Co5Rh16Ge7 (space group P4/mmm)
functional: r2SCAN
enthalpy of formation: -0.30 eV per atom